m-HfO₂, Cu interstitial, charge +1, atom: Hf with 7 O at 2.09 to 2.22 Å and 1 Cu at 2.67 Å, 2.7 Å from the defect | r2SCAN | QTAIM atomic charge of Hf in the ground state: 2.62 e | Δq_Bader(Hf) relative to the pristine bulk: -0.04 e
TiN(001)/a-HfO₂/TiN(001) stack with 5.2 extra O atoms per nm², Hf atom (bonded to 7 O at 2.02 to 2.32 Å; 3.1 Å from the defect's centre; 3.1 Å into the amorphous HfO2 from the electrode's outer plane) at Al on N's site (0.7 Å outside the electrode's outer plane) in a stack | r2SCAN (remark: one small model of the interface; the stack has a lower, rebuilt form; includes a wider rearrangement of the stack; atoms move off their sites) | topological (Bader) charge of Hf in the ground state: 2.72 e | screening charge (electrons gained) on the core-hole atom in bands within roughly 1 eV of E_F: 0.29
bare Si(100), with buckled dimers (p(2×2)), Hf atom (bonded to 3 N and 5 C, and to Si of the surface) of intact adsorbed HfCp(NMe2)3, coverage 0.85 per nm² | r2SCAN on r2SCAN+rVV10 geometries (remark: partly dissociated, with a bond stretched by over 18%; less sure, as electrons probably drifted into a level that the hole pulls down) | Bader charge of Hf with the core hole (hole charge included): 1.87 e | screening electrons gained by the adsorbate with the core hole (Bader count, which overstates charge transfer): 0.61
dehydrated a-SiO₂ (strained, exposed Si sites, 1.4 free OH nm⁻²), Hf atom (bonded to O and 11 C, and to O of the surface) of intact adsorbed Hf(MeCp)2Me(OMe), surface coverage 0.69 nm⁻² | r2SCAN on r2SCAN+rVV10 geometries (remark: one small patch, and a learned potential made the glass; the surface is metastable, as it has a lower form) | Q_Bader of Hf (ground state): 2.20 e | Bader charge of Hf with the core hole (hole charge included): 2.08 e | screening electrons gained by the adsorbate with the core hole (Bader count, which overstates charge transfer): 0.12
Mo(110) with one threefold-site O atom per two top-layer Mo atoms (2×1 periodicity), Hf atom (in Cl3Hf; bonded to 3 Cl, and to 2 O of the surface) of reacted HfCl4 (split into Cl3Hf (on Mo and O) and Cl (on Mo)), surface coverage 0.89 nm⁻² | r2SCAN on r2SCAN+rVV10 geometries (remark: other products may be lower) | Q_Bader of Hf (ground state): 2.35 e | Bader charge of Hf with the core hole (hole charge included): 2.18 e | screening electrons gained by the adsorbate with the core hole (Bader count, which overstates charge transfer): 1.00
o-phase Hf₀.₅Zr₀.₅O₂ MIM stack (TiN(111) electrodes, O excess of 5.6 atoms nm⁻²), Hf atom (bonded to 7 O at 2.06 to 2.24 Å; 5.5 Å into the orthorhombic Hf0.5Zr0.5O2 from the electrode's outer plane that the polarization points away from) in a stack | r2SCAN (remark: one small model of the interface; the oxide has a head-to-head domain wall) | topological (Bader) charge of Hf in the ground state: 2.74 e
bare β-Si₃N₄ (10-10) surface, Hf atom (in Cl2Hf; bonded to 2 Cl, and to 3 N of the surface) of reacted HfCl4 (split into Cl2Hf (on N and Si) and 2 × Cl (on Si)), surface coverage 0.76 nm⁻² | r2SCAN on r2SCAN+rVV10 geometries (remark: other products may be lower) | Q_Bader of Hf (ground state): 2.32 e
Ru(0001), with a full layer of H in fcc hollows, Hf atom (in C11H24HfN3, which has no bond to the surface; bonded to 3 N and 5 C) of reacted HfCp(NMe2)3 (turned into C11H24HfN3 (with H from the slab, with no bond to the surface)), coverage 0.99 per nm² | r2SCAN on r2SCAN+rVV10 geometries (remark: other products may be lower; the hole is probably overscreened in this small cell; a charge-transfer final state, so the main line may lie higher) | Bader charge of Hf with the core hole (hole charge included): 2.06 e | screening electrons gained by the adsorbate with the core hole (Bader count, which overstates charge transfer): 0.85
W in Im-3m, Hf on W's site at the top of the slip by 1/2[1-11] on (110) | r2SCAN | Bader charge of Hf at the site nearest the fault plane: 1.29 e | d_NN(Hf), site closest to fault plane: 2.796 Å | Bader charge of Hf far from the fault: 1.30 e | d_NN(Hf) far from the fault: 2.786 Å | relaxation volume Ω_rel in the bulk-like region distant from the fault: 3.6 Å³
HfZrO4 in Pc, F on O's site next to a vacancy of O, polar orthorhombic phase, Hf and Zr in alternate (001) planes, charge +1, on the O site with 2 Hf at 2.12 to 2.24 Å and 2 Zr at 2.15 to 2.26 Å and the O site with 2 Hf at 2.04 to 2.13 Å and 1 Zr at 2.17 Å | r2SCAN | Bader charge of one Hf atom 1.3 Å from the defect center: 2.33 e | Bader charge of one O atom 1.9 Å from the defect center: -1.36 e | Bader charge of one O atom 2.2 Å from the defect center: -1.33 e | Bader charge of one O atom 2.7 Å from the defect center: -1.32 e | Bader charge of one Hf atom 2.9 Å from the defect center: 2.66 e | Bader charge of one Zr atom 2.9 Å from the defect center: 2.54 e
added Hf atom in a-W₂N, largest interstitial voids as initial sites, relaxed, arithmetic mean over sites | r2SCAN (remark: a learned potential made the glass) | net Bader charge on Hf in the relaxed resting position: 2.09 e | Hf Bader volume at the local minimum: 11.6 Å³ | Hf magmom, relaxed site: 0.0 μ_B | d_min(Hf–X) at rest, X = any neighbouring atom: 2.10 Å
one Hf atom on defect-free freestanding single-layer 1T-HfSe₂, adatom at its binding site | r2SCAN+rVV10 | QTAIM charge of Hf: 1.33 e | Hirshfeld spin population of Hf, N↑ − N↓: 0.31 μ_B | total magnetic moment: 2 μ_B | nearest-neighbor Hf–Se distance: 2.49 Å | shortest Hf–Hf interatomic distance: 3.19 Å
clean α-Al₂O₃(0001), Hf atom (in C9H24HfN3; bonded to 3 N, and to 3 O of the surface) of the adsorbed product of the step Hf(NEtMe)4 → Hf(NEtMe)3* + NEtMe*, surface coverage 0.73 nm⁻² | r2SCAN on r2SCAN+rVV10 geometries (remark: the product may have lower forms) | Q_Bader of Hf (ground state): 2.50 e
one Hf atom on free-standing monolayer GaS with one S vacancy in the upper face, where it lands from below | r2SCAN+rVV10 | QTAIM charge of Hf: 1.30 e | Hirshfeld spin population of Hf, N↑ − N↓: 1.58 μ_B | total magnetic moment: 2 μ_B | nearest-neighbor Hf–S distance: 2.39 Å
orthorhombic Hf0.5Zr0.5O2 between W(001) electrodes with 6.0 more O per nm², Hf atom (bonded to 7 O at 2.04 to 2.40 Å; 3.0 Å into the orthorhombic Hf0.5Zr0.5O2 from the electrode's outer plane that the polarization points away from) in a stack | r2SCAN (remark: one small model of the interface; the stack has a lower, rebuilt form) | topological (Bader) charge of Hf in the ground state: 2.72 e | screening charge (electrons gained) on the core-hole atom in bands within roughly 1 eV of E_F: 0.25